Simulation summary

TiSmCsS4 (P2_1/m) was studied in HSE06 (remark: 4f levels left out), where its calculated bandgap energy equals 3.10 eV.
Suzuki-phase MnNa6Br8 was studied in r²SCAN+U+rVV10, where its calculated bandgap energy equals 4.25 eV.